{"formula": "Si(100)-(2×1), with one H on each dimer atom", "case": "recoil ejection of H from the surface, kick along the outward normal to the H atom, which has 1 H-Si bond to the surface and is outermost, 1.18 nm² cell at 0 K", "xc": "HSE06 on r2SCAN geometries", "remark": "the same calculation in r2SCAN missed its lab check on differences between elements' cohesive energies", "neutral H removal energy at frozen geometry [eV]": 3.49}